First-principles data

Compound & Space group & System & Theory & Calculated band-gap energy [eV] \\
\hline
trigonal intermetallic La$_2$Fe$_3$ & P$\bar{3}$m1 & - & HSE06 hybrid DFT & 0.00 \\
monoclinic intermetallic Pd$_2$Au$_8$Al & C2/m & (100) surface plane, slab thickness = 20.7 Å & DFT (PBEsol) & 0.00 \\
orthorhombic beryllium cadmium selenide (BeCdSe$_2$) & Pmc2$_1$ & - & r2SCAN-L & 1.88 \\
intermetallic Ru$_2$AuAl$_3$ & - & (110)-cut slab, film thickness ~11 Å, plane indexed on the ordered lattice, Ga replacing the outermost Al atoms & HSE06 hybrid DFT & 0.00 \\